Calculated properties

## SrMnRhAs2 (F222)
MACE-MPA-0 (machine-learned potential) results
ΔHf: -0.70 eV per atom